First-principles data

Crystal	System	Method	Remark	Quadrupole coupling C_Q of ¹⁷O [MHz]
amorphous In-Ga-Zn-O (In:Ga:Zn = 2:1:3)	O atom (bonded to 2 In and 1 Ga; 3.82 Å from the defect) at interstitial H (charge +1; as a hydroxyl; nearest metals Zn at 2.4 Å, In at 2.7 Å, In at 2.7 Å, Zn at 2.9 Å and Zn at 3.0 Å)	LAK on r2SCAN geometries	such values missed their lab check; a learned potential made the glass	4.41